Calculated properties

r2SCAN on r2SCAN+rVV10 geometries run on clean Mo(110) surface, surface Mo atom (bonded to 10 Mo, and to 2 C and Ru of the adsorbate; 0.1 Å above the adsorbate-free surface's top heavy atom) beside intact adsorbed (benzene)(1,3-cyclohexadiene)ruthenium, coverage 0.89 per nm² (remark: partly dissociated, with a bond stretched by over 18%) finished: Bader charge of Mo (ground state) = 0.29 e, Bader charge of Mo (with the core hole, counting its charge) = -0.16 e